Simulation summary

[RPBE//r2SCAN+rVV10] Si(001)-(2×1):H at an in-plane strain of +3.0%, reaction BH3(g) + H* → BH2* + H2(g) (exchange with a surface group; the two bonds swap partners) at a surface Si atom, 2.51 nm² surface cell (remark: not checked against measurements; a higher saddle may lie on the way; the saddle covers only a later part of the step; the saddle covers only part of the step): ΔE‡_rev (adsorbed products) = 0.03 eV
[rev-vdW-DF2//r2SCAN+rVV10] α-cristobalite SiO2(101) with 4.9 single silanols per nm², etch step (*O)HfF3 + HF(g) + H2O(g) → *OH + HfF4(g) + H2O(g) (HF breaking the last Hf-O back bond, with H2O as the proton's relay; once the site has reacted with 2 HF; Hf in place of the reacting Si atom; the site also has a dative bond to *OH), 1.63 nm² cell (remark: r2SCAN+rVV10 missed its lab check on barriers; a barrierless path may exist; a higher saddle may lie on the way; the reference surface relaxed to a lower form; the saddle covers only a later part of the step; the saddle covers only part of the step): ΔE‡_rev (adsorbed products → TS) = 0.46 eV